First-principles data

r²SCAN gives B2NbNi4 (space group Cmmm) an ε2 at 0.5 eV excluding the intraband (Drude) term of 107, an ε2 at 0.75 eV excluding the intraband (Drude) term of 63, an ε2 at 1 eV excluding the intraband (Drude) term of 43, an ε2 at 1.25 eV excluding the intraband (Drude) term of 31, an ε2 at 1.5 eV excluding the intraband (Drude) term of 27 and an ε2 at 2 eV excluding the intraband (Drude) term of 24. r²SCAN predicts that TaNi2P (space group Pnma) has an ε2 at 3 eV excluding the intraband (Drude) term of 17 and an ε2 at 5 eV excluding the intraband (Drude) term of 10. r²SCAN gives Sr2Pt6GaGe (space group C2/m) an ε2 at 0.5 eV excluding the intraband (Drude) term of 58, an ε2 at 0.75 eV excluding the intraband (Drude) term of 34, an ε2 at 1 eV excluding the intraband (Drude) term of 27, an ε2 at 1.25 eV excluding the intraband (Drude) term of 20, an ε2 at 1.5 eV excluding the intraband (Drude) term of 20 and an ε2 at 2 eV excluding the intraband (Drude) term of 18. r²SCAN predicts that CaCu2Sc (space group P4/mmm) has an ε2 at 0.5 eV excluding the intraband (Drude) term of 57, an ε2 at 0.75 eV excluding the intraband (Drude) term of 44, an ε2 at 1 eV excluding the intraband (Drude) term of 13, an ε2 at 1.25 eV excluding the intraband (Drude) term of 7.2, an ε2 at 1.5 eV excluding the intraband (Drude) term of 9.6 and an ε2 at 2 eV excluding the intraband (Drude) term of 10.